## Ca2ThMn4Si4 (space group I4/mmm)
DFT-r2SCAN results
crystallographic density D_x: 5.07 g/cm^3
energy relative to competing phases: 11 meV atom⁻¹
crystal binding energy relative to isolated atoms: 4.35 eV/atom
density of states at the Fermi energy: 0.33 per eV per atom

## H1 Mg2 Ni2 (space group P4/mmm, no. 123)
DFT-PBE results
theoretical energy gap: 0.00 eV

## Cs1 In1 Sn2 Te6 (space group P1, no. 1)
HSEsol results
mean atomic volume: 40.2 Å³/atom

## BiO2 (space group P2/c)
r2SCAN+D4 results
crystallographic density D_x: 9.28 g/cm^3
energy relative to competing phases: 33 meV atom⁻¹

## MgAu2Pb (space group P63/mmc)
DFT-r2SCAN results
bulk modulus B_0: 76 GPa

## Ca2 Fe1 Mn3 (space group C2, no. 5)
DFT-r2SCAN results
E_form: 0.19 eV/atom

## Ba1 O5 Pd1 Sm2 (space group P4/mbm, no. 127)
DFT-PBE results
E_form: -2.62 eV/atom

## Li2SrCl4 (space group I-42m)
DFT-HSE06 results
theoretical minimum vertical gap between the valence and conduction bands: 6.30 eV

## V6PdHg (space group Pm-3)
DFT-r2SCAN results
crystallographic density D_x: 8.69 g/cm^3
energy relative to competing phases: 105 meV atom⁻¹
crystal binding energy relative to isolated atoms: 4.07 eV/atom
density of states at the Fermi energy: 1.15 per eV per atom

## F5 Pa1 (space group P4/n, no. 85)
r2SCAN+rVV10 results
E_form: -4.01 eV/atom

## Ru4 Sc1 Si3 (space group I4/mmm, no. 139)
DFT-r2SCAN results
total magnetic moment per atom: 0.00 μ_B/atom

## C1 Fe2 Si1 Th1 (space group Cmcm, no. 63)
DFT-r2SCAN results
E_form: -0.41 eV/atom